Relaxed structures from a DFT study of a Ge dangling bond (backed by three Ge) near the interface of Al2O3 on Ge(001)

They can include metastable forms and reference structures, such as a clean host or a free molecule. Learned potentials proposed many of the starting structures, and made any amorphous part.

A reaction's end (Al52Ge96H4O90), relaxed in r2SCAN:
242
Lattice="11.3521 0 0 0 11.3521 0 0.9681 0.4424 29.8057" pbc="T T T"
O 8.508 8.745 0.067
Ge 10.495 4.733 0.323
Ge 4.957 10.635 0.439
Ge 4.394 4.245 0.486
Ge 2.01 1.998 0.552
Ge 7.478 1.423 0.693
Ge 7.212 7.679 0.712
Ge 0.991 6.421 0.785
Ge 9.885 9.69 0.889
H 7.956 6.416 1.365
Ge 3.309 0.362 1.916
Ge 5.985 2.94 1.921
Ge 0.25 3.138 1.908
Ge 3.061 5.757 1.934
Ge 0.265 8.419 2.041
Ge 5.723 8.919 2.101
Ge 8.799 0.076 2.187
Ge 9.191 5.491 2.283
Ge 1.75 10.096 3.222
Ge 10.325 1.564 3.381
Ge 7.358 4.358 3.429
Ge 4.457 7.21 3.364
Ge 4.651 1.597 3.511
Ge 1.784 4.306 3.469
Ge 10.222 7.23 3.642
Ge 7.375 10.033 3.572
Ge 0.38 0.127 4.78
Ge 8.826 2.924 4.826
Ge 5.963 5.843 4.806
Ge 3.087 8.669 4.78
Ge 5.994 0.137 4.936
Ge 3.182 2.946 4.915
Ge 0.354 5.74 4.893
Ge 8.784 8.636 4.985
Ge 1.751 1.515 6.292
Ge 7.429 1.546 6.32
Ge 4.577 4.419 6.276
Ge 10.239 4.352 6.265
Ge 1.716 7.239 6.272
Ge 7.362 7.196 6.326
Ge 4.528 10.044 6.253
Ge 10.268 10.102 6.26
Ge 8.857 0.137 7.717
Ge 0.3 2.945 7.683
Ge 5.992 2.989 7.694
Ge 3.15 5.826 7.686
Ge 8.827 5.774 7.687
Ge 0.286 8.644 7.685
Ge 5.947 8.65 7.694
Ge 3.154 11.45 7.703
Ge 4.574 1.54 9.111
Ge 10.255 1.557 9.135
Ge 1.719 4.388 9.097
Ge 7.427 4.373 9.114
Ge 4.55 7.237 9.112
Ge 10.221 7.213 9.121
Ge 1.715 10.05 9.093
Ge 7.396 10.061 9.107
Ge 6.02 0.156 10.548
Ge 3.104 2.928 10.517
Ge 8.821 2.957 10.545
Ge 6.004 5.82 10.472
Ge 11.662 5.805 10.544
Ge 3.109 8.637 10.505
Ge 8.794 8.633 10.539
Ge 11.687 11.484 10.507
Ge 4.574 4.387 11.82
Ge 4.52 10.074 11.875
Ge 10.238 10.106 11.886
Ge 1.698 1.515 12.009
Ge 7.448 1.556 12.02
Ge 10.264 4.341 11.956
Ge 7.359 7.206 11.964
Ge 1.708 7.265 11.975
Ge 5.944 3.036 13.308
Ge 3.186 5.772 13.252
Ge 8.838 5.773 13.327
Ge 5.877 8.664 13.305
Ge 11.631 8.76 13.352
Ge 3.151 11.426 13.394
Ge 8.961 11.506 13.417
Ge 11.564 2.858 13.459
Ge 1.813 4.308 14.634
Ge 7.362 10.086 14.602
Ge 4.66 1.487 14.726
Ge 10.201 7.301 14.685
Ge 7.457 4.322 14.773
Ge 4.478 7.205 14.752
Ge 1.645 10.152 14.914
Ge 10.131 1.623 15.148
Ge 11.773 5.873 15.825
Ge 6.46 0.49 15.979
Ge 6.264 6.057 15.982
Ge 8.564 8.572 16.025
Ge 3.115 2.787 16.095
Ge 2.778 8.358 16.148
Ge 7.935 2.474 16.365
Ge 0.571 0.437 16.56
O 7.471 7.235 16.67
O 1.498 7.056 16.821
H 11.049 5.179 16.992
O 1.773 1.906 17.08
O 6.373 3.136 17.366
O 9.104 9.499 17.376
H 5.957 11.521 17.375
O 3.58 9.129 17.46
O 3.583 3.548 17.638
O 5.774 5.848 17.71
O 8.704 2.325 18.048
O 11.709 10.998 18.078
O 6.475 9.151 18.185
Al 5.246 4.222 18.385
Al 6.596 7.345 18.536
Al 1.84 3.143 18.56
Al 0.992 6.756 18.582
Al 4.782 9.176 18.68
O 1.684 5.085 18.802
Al 7.044 2.41 18.968
O 11.409 3.054 18.968
Al 8.344 9.368 18.98
O 5.768 1.28 19.216
O 1.269 8.324 19.187
O 10.748 6.205 19.319
O 8.135 7.573 19.383
Al 11.694 9.777 19.375
Al 9.865 2.216 19.522
O 5.055 7.676 19.566
O 6.607 3.953 19.72
O 4.362 4.77 19.818
O 10.058 9.162 19.828
O 4.451 10.393 19.918
Al 11.197 4.575 20.021
O 7.698 10.653 20.037
O 2.489 3.003 20.213
Al 6.015 11.293 20.212
O 8.103 1.882 20.334
Al 2.706 4.92 20.325
Al 9.783 7.432 20.316
O 10.258 0.691 20.54
O 9.763 3.736 20.668
O 1.353 10.696 20.686
Al 5.619 4.42 21.125
O 2.954 6.57 21.076
Al 3.09 10.473 21.079
O 1.056 4.96 21.275
Al 4.522 7.495 21.258
Al 8.543 11.662 21.335
Al 11.613 0.44 21.641
Al 8.399 3.118 21.591
O 5.648 6.12 21.687
O 11.166 7.376 21.707
O 8.773 6.97 21.805
Al 2.716 2.386 21.861
Al 1.394 6.61 21.917
O 3.44 0.649 22.011
O 3.504 8.989 21.997
O 6.255 11.519 21.988
O 4.563 3.29 22.052
O 6.237 8.509 22.096
O 0.956 1.896 22.311
O 7.253 4.206 22.328
Al 7.069 6.974 22.264
O 8.808 1.669 22.561
O 8.495 10.334 22.662
Al 10.036 7.1 23.043
Al 4.898 0.599 23.059
Al 6.752 9.867 23.096
O 11.265 10.889 23.145
O 2.566 3.251 23.483
O 1.713 6.701 23.581
Al 4.286 3.456 23.799
Al 3.839 9.067 23.755
O 7.385 6.433 23.934
O 5.102 10.373 23.863
Al 0.887 2.693 24.037
Al 9.752 10.249 23.957
Al 7.101 4.58 24.087
O 10.377 5.783 24.222
O 10.007 8.457 24.16
O 4.814 1.827 24.311
Al 8.856 1.835 24.272
O 10.283 2.896 24.417
O 4.418 7.592 24.371
O 5.292 4.768 24.511
O 7.362 2.758 24.567
O 2.58 10.016 24.642
Al 1.041 10.911 24.55
Al 12.126 5.917 24.716
O 7.13 9.114 24.821
O 1.31 1.233 25.043
O 9.019 11.568 24.983
O 0.87 4.233 25.175
Al 9.921 4.4 25.384
Al 4.876 6.331 25.419
Al 7.626 7.459 25.352
O 11.215 10.066 25.578
O 8.143 4.714 25.665
Al 10.725 8.254 25.917
Al 5.16 1.474 26.054
O 12.017 6.975 26.132
Al 6.405 9.979 26.25
O 6.566 11.737 26.167
Al 7.292 3.242 26.325
O 6.317 6.874 26.443
O 9.042 7.625 26.378
Al 3.24 10.142 26.372
O 3.711 0.579 26.463
Al 2.109 1.436 26.748
O 2.754 3.091 26.659
O 3.758 5.871 26.718
Al 8.386 11.679 26.719
O 5.642 2.987 26.816
O 8.495 2.145 26.917
Al 0.897 3.831 26.951
O 10.438 4.047 27.038
O 2.741 8.51 26.975
O 4.874 9.597 26.952
O 1.683 10.976 27.235
Al 2.133 6.833 27.272
O 7.909 9.966 27.295
Al 11.256 10.569 27.435
O 11.926 2.16 27.484
Al 3.462 4.335 27.617
O 10.702 8.899 27.639
O 9.974 11.739 27.568
Al 10.128 2.272 27.761
O 1.76 5.08 27.865
Al 8.973 8.662 27.881
Al 6.331 6.819 28.24
Al 3.834 8.604 28.467
O 7.918 7.528 28.837
O 6.237 5.194 28.872
H 5.567 10.48 28.91
O 2.588 1.373 29.025
O 2.525 7.315 28.979
Al 2.116 11.055 29.007
O 5.215 7.782 29.076
O 11.751 10.779 29.308
O 9.601 2.589 29.429
O 3.954 3.777 29.372
O 3.283 9.936 29.465
O 7.311 0.738 29.69

A reaction's end (Al52Ge96H4O90), relaxed in HSE06:
242
Lattice="11.3521 0 0 0 11.3521 0 0.9681 0.4424 29.8057" pbc="T T T"
O 8.531 8.746 0.081
Ge 5.006 10.568 0.442
Ge 2.054 1.962 0.532
Ge 4.385 4.238 0.486
Ge 7.464 1.429 0.677
Ge 10.598 4.886 0.747
Ge 1.075 6.554 0.812
Ge 7.466 7.456 0.82
Ge 9.876 9.713 0.864
Ge 3.347 0.324 1.903
Ge 5.97 2.943 1.917
Ge 0.306 3.047 1.936
Ge 3.076 5.751 1.961
Ge 5.84 8.804 1.987
Ge 8.845 5.866 2.104
Ge 0.238 8.485 2.074
Ge 8.777 0.079 2.178
Ge 1.754 10.131 3.226
Ge 4.47 7.264 3.339
Ge 10.285 1.564 3.391
Ge 7.336 4.418 3.37
Ge 4.635 1.606 3.505
Ge 1.763 4.322 3.476
Ge 7.342 10.017 3.541
Ge 10.187 7.242 3.624
Ge 0.363 0.144 4.783
Ge 8.8 2.986 4.783
Ge 5.935 5.863 4.785
Ge 3.084 8.694 4.767
Ge 5.986 0.142 4.912
Ge 3.165 2.957 4.913
Ge 0.315 5.761 4.876
Ge 8.773 8.662 4.977
Ge 1.7 7.256 6.245
Ge 4.521 10.064 6.246
Ge 1.734 1.531 6.292
Ge 7.419 1.576 6.279
Ge 4.563 4.438 6.264
Ge 10.216 4.371 6.258
Ge 7.345 7.212 6.308
Ge 10.255 10.117 6.26
Ge 8.841 0.167 7.697
Ge 0.281 2.964 7.676
Ge 5.979 3.001 7.676
Ge 3.131 5.844 7.671
Ge 8.807 5.793 7.68
Ge 0.277 8.656 7.676
Ge 5.936 8.665 7.686
Ge 3.144 11.465 7.699
Ge 4.564 1.557 9.105
Ge 10.24 1.573 9.13
Ge 1.705 4.405 9.09
Ge 7.41 4.385 9.105
Ge 10.208 7.228 9.114
Ge 4.535 7.251 9.102
Ge 1.704 10.062 9.087
Ge 7.387 10.082 9.095
Ge 6.01 0.171 10.544
Ge 3.092 2.943 10.511
Ge 8.805 2.971 10.541
Ge 5.989 5.833 10.465
Ge 11.649 5.819 10.541
Ge 3.097 8.648 10.503
Ge 8.783 8.652 10.533
Ge 11.676 11.499 10.499
Ge 4.562 4.4 11.818
Ge 4.512 10.085 11.872
Ge 10.231 10.12 11.882
Ge 1.687 1.528 12.005
Ge 7.438 1.567 12.021
Ge 10.254 4.352 11.954
Ge 7.349 7.217 11.959
Ge 1.696 7.277 11.977
Ge 5.934 3.05 13.308
Ge 3.173 5.78 13.254
Ge 8.828 5.783 13.328
Ge 5.867 8.672 13.304
Ge 11.623 8.775 13.355
Ge 3.142 11.438 13.39
Ge 8.956 11.519 13.416
Ge 11.55 2.866 13.46
Ge 1.798 4.316 14.639
Ge 7.356 10.097 14.597
Ge 4.646 1.504 14.722
Ge 10.187 7.316 14.687
Ge 7.449 4.329 14.78
Ge 4.471 7.209 14.754
Ge 1.649 10.158 14.918
Ge 10.125 1.625 15.155
Ge 11.769 5.896 15.832
Ge 6.452 0.505 15.969
Ge 6.258 6.064 15.996
Ge 8.548 8.582 16.033
Ge 3.1 2.794 16.106
Ge 2.779 8.36 16.159
Ge 7.927 2.484 16.377
Ge 0.574 0.438 16.563
O 7.454 7.251 16.669
O 1.504 7.064 16.821
H 11.047 5.217 17.011
O 1.765 1.908 17.082
O 6.375 3.14 17.378
O 9.094 9.497 17.382
H 5.945 11.521 17.36
O 3.595 9.117 17.465
O 3.577 3.543 17.645
O 5.785 5.846 17.722
O 8.703 2.332 18.05
O 11.715 10.985 18.071
O 6.478 9.154 18.208
Al 5.25 4.22 18.399
Al 6.601 7.35 18.548
Al 1.84 3.144 18.572
Al 0.988 6.75 18.585
Al 4.785 9.173 18.691
O 1.685 5.084 18.803
Al 7.046 2.398 18.973
O 11.409 3.056 18.977
Al 8.355 9.361 18.991
O 5.795 1.243 19.2
O 1.262 8.317 19.182
O 10.749 6.198 19.326
O 8.142 7.568 19.387
Al 11.698 9.773 19.374
Al 9.863 2.219 19.534
O 5.06 7.674 19.575
O 6.593 3.93 19.735
O 4.362 4.771 19.825
O 10.066 9.152 19.831
O 4.456 10.386 19.929
Al 11.196 4.571 20.026
O 7.716 10.642 20.054
O 2.489 3.005 20.223
Al 6.031 11.274 20.216
O 8.111 1.877 20.337
Al 2.704 4.919 20.327
Al 9.787 7.426 20.327
O 10.268 0.695 20.553
O 9.761 3.732 20.672
O 1.36 10.687 20.691
Al 5.615 4.419 21.136
O 2.95 6.567 21.081
Al 3.098 10.467 21.089
O 1.058 4.956 21.272
Al 4.522 7.487 21.262
Al 8.552 11.658 21.346
Al 11.624 0.432 21.649
Al 8.397 3.113 21.595
O 5.649 6.118 21.695
O 11.159 7.361 21.716
O 8.771 6.97 21.816
Al 2.724 2.384 21.871
Al 1.389 6.599 21.921
O 3.449 0.645 22.012
O 3.513 8.982 22.005
O 6.258 11.506 21.99
O 4.561 3.292 22.061
O 6.241 8.5 22.115
O 0.971 1.884 22.322
O 7.257 4.208 22.331
Al 7.068 6.968 22.282
O 8.809 1.668 22.564
O 8.499 10.333 22.674
Al 4.904 0.587 23.059
Al 10.033 7.092 23.053
Al 6.759 9.86 23.105
O 11.275 10.88 23.152
O 2.576 3.238 23.497
O 1.702 6.687 23.582
Al 4.297 3.446 23.809
Al 3.855 9.056 23.761
O 5.11 10.367 23.866
Al 0.897 2.682 24.046
O 7.388 6.428 23.951
Al 9.761 10.24 23.962
Al 7.107 4.574 24.092
O 10.376 5.776 24.23
O 10.003 8.447 24.172
O 4.827 1.815 24.309
Al 8.866 1.826 24.277
O 10.296 2.883 24.418
O 4.426 7.585 24.393
O 5.3 4.76 24.524
O 7.372 2.751 24.553
O 2.588 10.011 24.639
Al 1.047 10.903 24.559
Al 12.12 5.915 24.724
O 7.131 9.105 24.833
O 1.316 1.224 25.049
O 9.03 11.557 24.982
O 0.867 4.229 25.178
Al 9.931 4.383 25.383
Al 4.895 6.327 25.44
Al 7.633 7.455 25.37
O 11.216 10.056 25.579
O 8.154 4.694 25.66
Al 10.712 8.248 25.932
Al 5.174 1.455 26.052
O 12.016 6.978 26.135
O 6.579 11.717 26.168
Al 7.305 3.219 26.307
Al 6.414 9.964 26.264
O 9.038 7.628 26.402
Al 3.24 10.142 26.364
O 3.714 0.577 26.462
O 6.334 6.871 26.471
O 2.75 3.092 26.677
O 3.76 5.869 26.723
Al 8.395 11.66 26.713
Al 2.112 1.435 26.751
O 5.67 2.955 26.812
O 8.517 2.128 26.882
Al 0.899 3.83 26.954
O 10.442 4.043 27.04
O 2.752 8.505 26.968
O 4.872 9.6 26.952
O 1.686 10.968 27.222
Al 2.137 6.834 27.269
O 7.909 9.952 27.315
Al 11.257 10.562 27.429
O 11.925 2.157 27.48
Al 3.432 4.353 27.627
O 10.698 8.899 27.646
O 9.976 11.729 27.571
Al 10.13 2.262 27.754
O 1.754 5.089 27.863
Al 8.971 8.656 27.931
Al 6.386 6.824 28.279
Al 3.874 8.613 28.432
O 6.233 5.198 28.894
O 7.994 7.463 28.902
H 5.535 10.517 28.896
O 2.581 1.359 29.017
O 2.544 7.318 28.974
Al 2.126 11.037 28.988
O 5.242 7.794 29.064
H 10.984 5.039 29.182
O 11.765 10.777 29.294
O 9.58 2.589 29.411
O 3.942 3.775 29.378
O 3.288 9.92 29.449
O 7.293 0.748 29.699

A reaction's end (Al52Ge96H4O90), relaxed in HSE06:
242
Lattice="11.3521 0 0 0 11.3521 0 0.9681 0.4424 29.8057" pbc="T T T"
O 8.532 8.762 0.09
Ge 10.42 4.763 0.315
Ge 2.349 1.837 0.372
Ge 4.42 4.281 0.497
Ge 5.048 10.52 0.451
Ge 7.466 1.431 0.686
Ge 0.959 6.434 0.766
Ge 7.501 7.435 0.835
Ge 9.894 9.714 0.868
H 0.965 2.424 1.025
Ge 5.987 2.964 1.926
Ge 3.034 5.784 1.92
Ge 3.402 0.236 1.969
Ge 8.915 5.802 2.04
Ge 0.246 8.437 2.034
Ge 5.868 8.777 2.004
Ge 8.778 0.08 2.181
Ge 11.333 3.368 2.156
Ge 1.692 10.109 3.233
Ge 4.446 7.262 3.333
Ge 7.344 4.461 3.366
Ge 4.645 1.637 3.513
Ge 10.224 1.575 3.453
Ge 1.789 4.357 3.5
Ge 10.166 7.236 3.594
Ge 7.339 10.027 3.551
Ge 0.343 0.158 4.799
Ge 8.746 3.009 4.824
Ge 5.92 5.876 4.784
Ge 3.069 8.702 4.767
Ge 5.977 0.151 4.921
Ge 3.159 2.959 4.93
Ge 0.302 5.788 4.88
Ge 8.77 8.661 4.968
Ge 4.508 10.069 6.247
Ge 1.724 1.536 6.305
Ge 7.388 1.586 6.31
Ge 4.557 4.448 6.272
Ge 10.207 4.385 6.263
Ge 7.336 7.222 6.306
Ge 1.686 7.272 6.257
Ge 10.239 10.118 6.266
Ge 3.134 0.117 7.707
Ge 8.828 0.172 7.706
Ge 0.269 2.975 7.681
Ge 5.957 3.012 7.7
Ge 8.796 5.805 7.684
Ge 3.118 5.852 7.675
Ge 0.263 8.668 7.688
Ge 5.928 8.672 7.686
Ge 4.546 1.562 9.119
Ge 10.23 1.581 9.133
Ge 1.693 4.413 9.095
Ge 7.404 4.394 9.112
Ge 10.197 7.236 9.122
Ge 4.526 7.258 9.103
Ge 1.695 10.069 9.097
Ge 7.374 10.088 9.101
Ge 11.666 0.155 10.505
Ge 3.075 2.95 10.52
Ge 8.798 2.978 10.546
Ge 5.98 5.842 10.468
Ge 11.639 5.827 10.548
Ge 3.09 8.653 10.507
Ge 8.772 8.659 10.539
Ge 6 0.177 10.55
Ge 4.553 4.406 11.819
Ge 4.503 10.089 11.877
Ge 10.222 10.126 11.887
Ge 1.675 1.534 12.014
Ge 7.431 1.573 12.024
Ge 10.246 4.357 11.959
Ge 7.34 7.223 11.964
Ge 1.689 7.282 11.981
Ge 5.926 3.056 13.307
Ge 3.167 5.784 13.256
Ge 8.821 5.788 13.331
Ge 5.859 8.677 13.309
Ge 11.615 8.78 13.357
Ge 3.134 11.443 13.393
Ge 8.947 11.524 13.42
Ge 11.541 2.873 13.467
Ge 1.794 4.32 14.642
Ge 7.351 10.099 14.602
Ge 4.643 1.508 14.72
Ge 10.184 7.318 14.689
Ge 7.443 4.331 14.778
Ge 4.467 7.211 14.756
Ge 1.643 10.16 14.92
Ge 10.121 1.627 15.158
Ge 11.766 5.899 15.835
Ge 6.448 0.511 15.969
Ge 6.257 6.066 15.995
Ge 8.546 8.583 16.034
Ge 3.097 2.795 16.105
Ge 2.776 8.363 16.159
Ge 7.929 2.486 16.373
Ge 0.571 0.439 16.564
O 7.453 7.252 16.669
O 1.502 7.067 16.822
H 11.048 5.218 17.015
O 1.762 1.908 17.08
O 6.373 3.144 17.376
O 9.096 9.497 17.383
H 5.941 11.526 17.359
O 3.594 9.122 17.463
O 3.574 3.544 17.643
O 5.783 5.849 17.721
O 8.702 2.336 18.049
O 11.71 10.987 18.072
O 6.479 9.154 18.205
Al 5.249 4.222 18.395
Al 6.601 7.352 18.546
Al 1.838 3.144 18.569
Al 0.988 6.753 18.587
Al 4.785 9.174 18.687
O 1.681 5.084 18.802
Al 7.046 2.402 18.969
O 11.408 3.055 18.975
Al 8.357 9.361 18.99
O 5.795 1.248 19.198
O 1.264 8.32 19.183
O 10.749 6.201 19.327
O 8.142 7.569 19.387
Al 11.697 9.774 19.373
Al 9.862 2.219 19.533
O 5.059 7.675 19.571
O 6.595 3.934 19.733
O 4.361 4.774 19.821
O 10.067 9.152 19.832
O 4.458 10.389 19.923
Al 11.197 4.572 20.023
O 7.718 10.644 20.049
O 2.489 3.005 20.219
Al 6.034 11.275 20.209
O 8.111 1.879 20.334
Al 2.704 4.917 20.325
Al 9.786 7.426 20.328
O 10.267 0.695 20.552
O 9.761 3.734 20.669
O 1.36 10.688 20.687
Al 5.615 4.423 21.131
O 2.948 6.565 21.079
Al 3.098 10.469 21.08
O 1.057 4.953 21.272
Al 4.519 7.485 21.256
Al 8.55 11.659 21.344
Al 11.623 0.43 21.647
Al 8.396 3.116 21.59
O 5.65 6.121 21.693
O 11.16 7.359 21.718
O 8.771 6.967 21.816
Al 2.724 2.383 21.866
Al 1.389 6.595 21.922
O 3.451 0.646 22.004
O 3.515 8.981 21.993
O 6.265 11.509 21.982
O 4.559 3.298 22.053
O 6.247 8.502 22.112
O 0.973 1.88 22.32
O 7.258 4.21 22.331
Al 7.069 6.969 22.283
O 8.806 1.67 22.56
O 8.502 10.334 22.673
Al 4.908 0.589 23.047
Al 10.032 7.088 23.054
Al 6.764 9.861 23.104
O 11.277 10.874 23.149
O 2.579 3.233 23.494
O 1.705 6.679 23.583
Al 3.86 9.056 23.746
Al 4.299 3.449 23.8
O 5.112 10.369 23.855
Al 0.9 2.674 24.043
O 7.39 6.43 23.953
Al 9.763 10.237 23.963
Al 7.112 4.574 24.092
O 10.376 5.771 24.231
O 9.998 8.442 24.174
O 4.838 1.819 24.292
Al 8.867 1.825 24.271
O 10.297 2.878 24.412
O 4.436 7.588 24.379
O 5.305 4.761 24.518
O 7.375 2.75 24.556
O 2.588 9.995 24.629
Al 1.05 10.894 24.557
Al 12.119 5.909 24.724
O 7.136 9.11 24.833
O 1.313 1.216 25.049
O 9.032 11.559 24.979
O 0.869 4.222 25.174
Al 9.934 4.375 25.381
Al 4.909 6.335 25.427
Al 7.642 7.461 25.37
O 11.211 10.052 25.573
O 8.157 4.692 25.662
Al 10.711 8.246 25.937
Al 5.177 1.451 26.031
O 12.016 6.974 26.135
O 6.582 11.72 26.161
Al 7.304 3.218 26.31
Al 6.42 9.966 26.266
Al 3.258 10.121 26.349
O 3.722 0.558 26.42
O 9.04 7.637 26.412
O 6.342 6.875 26.468
O 2.763 3.076 26.648
Al 2.129 1.416 26.747
O 3.77 5.868 26.701
Al 8.398 11.666 26.709
O 5.66 2.955 26.803
O 8.512 2.129 26.896
Al 0.905 3.81 26.947
O 10.45 4.021 27.033
O 2.766 8.493 26.965
O 4.884 9.595 26.955
O 1.692 10.943 27.204
Al 2.142 6.827 27.26
O 7.914 9.963 27.319
Al 11.259 10.565 27.421
O 11.946 2.144 27.5
Al 3.456 4.343 27.575
O 9.982 11.734 27.563
O 10.705 8.904 27.651
Al 10.138 2.26 27.758
O 1.773 5.071 27.839
Al 8.977 8.67 27.944
Al 6.404 6.833 28.277
Al 3.858 8.582 28.451
O 2.687 1.302 28.904
O 6.279 5.206 28.902
O 7.997 7.483 28.909
H 5.52 10.511 28.909
O 2.533 7.296 28.968
Al 2.133 10.999 28.962
O 5.239 7.773 29.067
O 4 3.765 29.326
O 11.772 10.804 29.294
O 9.582 2.586 29.414
O 3.287 9.897 29.463
O 7.279 0.762 29.709
